* ScTaV₂Re₂ [No. 44], at a pressure of 4 GPa: PBEsol volume 15.5 Å³/atom
* ordered Hf₀.₂₅Ti₀.₇₅O₂ [No. 65], +1.5% biaxial strain parallel to (010): PBE lattice constant a 6.722 Å, lattice constant b 6.634 Å, lattice constant c 6.169 Å, density 5.434 g/cm³, mean distance to the nearest neighbour 1.992 Å, shortest distance from Hf to its first shell of neighbours 2.080 Å
* ordered SrHf₀.₅Ti₀.₅O₃ [No. 123], +1.5% biaxial strain parallel to (110): PBEsol strain normal to the (110) plane -0.720 %
* BaFeO₃ [No. 194], +2.25% [11̄00]/[112̄0] shear strain: PBEsol density of states within about 0.2 eV of the Fermi level 0.302 states/eV per atom, spin polarisation near the Fermi level -99.98 %, largest spin moment on one atom 1.673 μB, energy relative to the unstrained cell 1.063 meV/atom, shear stress 1.169 GPa
* Cr2MoCN2 [Amm2], at 4 GPa: PBEsol longest distance from N to its first shell of neighbours 2.105 Å, change in volume -1.046 %
* TiV2 [Fd-3m], on the lattice of HfV2: TPSS magnetic moment 0.46 μB/atom
* Sc3In2N5 [R-3m], -1.6% biaxial strain in the (0001) plane: CHGNet 0.3.0 (machine-learned potential) volume 11.9 Å³/atom
* Be₂YN₂Cl [No. 187]: GW (G0W0@PBE) theoretical band gap 2.63 eV
* CoCuAl [No. 216]: SevenNet-0 (machine-learned potential) shear modulus (Hill average) 9.10 GPa, Young's modulus (Hill average) 26.54 GPa, elastic constant C11 112.9 GPa, elastic constant C12 101.8 GPa, elastic constant C44 12.64 GPa, Poisson's ratio (Hill average) 0.458
* HfW₂CN₂ [No. 156], at a pressure of 3 GPa: r²SCAN volume 10.7 Å³/atom
* Ba₂ScTaO₆ [No. 123]: LDA formation energy -3.54 eV/atom
* ordered ZrSe₀.₅Te₁.₅ [No. 156]: HSE03 theoretical band gap 0.00 eV
* ordered Sn₀.₅Si₀.₅O₂ [No. 82]: GW (G0W0@PBE) theoretical smallest direct gap 6.233 eV
* YSc₂N₃ [No. 12], +1.5% biaxial strain parallel to (001): MACE-MPA-0+D3(BJ) (machine-learned potential) energy relative to the unstrained cell 7.443 meV/atom, mean in-plane stress, positive in tension 6.337 GPa
* ordered AlTe₀.₂₅Se₀.₃₇₅S₀.₃₇₅ [No. 156]: r2SCAN+rVV10 theoretical band gap 0.69 eV
* YScO3 [Pnma]: MS2 hole mass (harmonic mean over directions) 0.993 m_e
* GaBP₂ [No. 46]: PET-MAD-S 1.6 (machine-learned potential) (remark: without LO-TO splitting) highest zone-center phonon 709 cm-1
* CuTl₅Se₈ [No. 111]: PET-MAD-S 1.6 (machine-learned potential) shear modulus (Hill average) 14.80 GPa, Young's modulus (Hill average) 37.93 GPa, elastic constant C11 40.52 GPa, elastic constant C12 23.12 GPa, elastic constant C13 23.38 GPa, elastic constant C33 39.57 GPa
* magnesium metastannate (MgSnO₃) [No. 155]: PBEsol formation energy -2.19 eV/atom
* Al₆As₅Sb [No. 8]: PET-OMat-S (machine-learned potential) volume 24.6 Å³/atom
* CuZn₄O₅ [No. 119]: PBEsol formation energy -1.25 eV/atom
* InBAs₂ [No. 156]: LDA theoretical band gap 0.00 eV
* Ge₃C [No. 11]: PET-OMAD-S (machine-learned potential) formation energy 0.79 eV/atom
* NbRu₂Ir [No. 225]: PBE density 13.30 g/cm³, mean distance to the nearest neighbour 2.703 Å, lattice constant a 6.243 Å, mean distance from the Ir site to its 8 nearest neighbours 2.703 Å
* VCr2MoN4 [Pmm2]: SevenNet-0 (machine-learned potential) volume 9.1 Å³/atom
* Mg4Se3Te [Cm], +3% biaxial strain in the (001) plane: PBEsol longest distance from Mg to its first shell of neighbours 2.779 Å, strain normal to the (001) plane -3.559 %
* B2 MgY [Pm-3m], started as CsCl type: revPBE density of states within about 0.4 eV of the Fermi level 1.073 states/eV per atom
* ordered Hf₀.₅Zr₀.₅SiO₄ [No. 119], under uniaxial strain of -1.6% in the [100] direction: PBEsol (remark: doubtful) electron effective mass 1.77 m_e
* Mn2VSbS5, sheet: PBE (remark: doubtful) work function 5.34 eV
* ordered Sn₀.₅Ge₀.₂₅Si₀.₂₅ [No. 8]: PBE shortest distance from Si to its first shell of neighbours 2.363 Å, longest distance from Si to its first shell of neighbours 2.664 Å
* CdBr2, sheet: PBE (remark: doubtful) hole mass (harmonic mean over directions) 1.004 m_e
* Pd₆ZnBBi [No. 174]: SevenNet-l3i5 (machine-learned potential) formation energy -0.28 eV/atom